* hexagonal ZrPtAl (P-62m): PBEsol+SOC maximum phonon energy 42 meV
* AlB2-type YB2 (P6/mmm): r²SCAN maximum phonon energy 85 meV
* ZrCu2P2 (P-3m1): r²SCAN maximum phonon energy 48 meV
* hexagonal Hf (P63/mmc): r²SCAN maximum phonon energy 17 meV
* tetragonal WSi (P4/nmm): r²SCAN maximum phonon energy 51 meV
* cubic BaCu13 (Fm-3c): r²SCAN maximum phonon energy 32 meV
* MgZr2 (R-3m): r²SCAN maximum phonon energy 31 meV
* orthorhombic YRhB4 (Pbam): GGA-PBEsol maximum phonon energy 110 meV
* Sc3ZnO (Pm-3m): r²SCAN maximum phonon energy 63 meV
* orthorhombic Sc4GeTe3 (Cmmm): r²SCAN maximum phonon energy 29 meV
* rhombohedral Zr6ON (R32): r²SCAN maximum phonon energy 62 meV
* monoclinic MgNiSi2 (P21/m): r²SCAN maximum phonon energy 59 meV
* LaIrP (I41md): r²SCAN maximum phonon energy 41 meV
* hexagonal Hf5Ge3 (P63/mcm): PBEsol+SOC maximum phonon energy 32 meV
* tetragonal Pt2Ge (I4/mmm): PBEsol+SOC maximum phonon energy 33 meV
* MgCd3Te4 (P-43m), electrons: PBEsol on HSE06 bands+SOC maximum phonon energy 32 meV
* B2 WMo (Pm-3m): r²SCAN maximum phonon energy 34 meV
* chalcopyrite MgSiP2 (I-42d), CB electrons: PBEsol on HSE06 bands maximum phonon energy 64 meV
* cubic W3Mo (Fm-3m): PBEsol+SOC maximum phonon energy 31 meV
* cubic Sr3Ta4O12 (Im-3): PBEsol+SOC maximum phonon energy 110 meV
* tetragonal LuB2C2 (P4/mbm): r²SCAN maximum phonon energy 170 meV
* tetragonal DyNi4As2 (P42/mnm): r²SCAN maximum phonon energy 35 meV
* cubic MgTaRuRh (F-43m): PBEsol+SOC maximum phonon energy 43 meV
* β′-AuZn: r²SCAN maximum phonon energy 21 meV
* cubic HoZn (Pm-3m): r²SCAN maximum phonon energy 18 meV
* tetragonal BaPdSi3 (I4mm): r²SCAN maximum phonon energy 41 meV
* orthorhombic Ti5As3 (Pnma): GGA-PBEsol maximum phonon energy 42 meV
* D023 HfAl3: PBEsol+SOC maximum phonon energy 46 meV
* rhombohedral Bi2SbTe (R-3m): PBEsol+SOC maximum phonon energy 14 meV
* orthorhombic Np: r²SCAN maximum phonon energy 25 meV
* trigonal In2Te (P-3m1): PBEsol+SOC maximum phonon energy 15 meV
* tetragonal Ag2Au3 (I4/mmm): r²SCAN maximum phonon energy 20 meV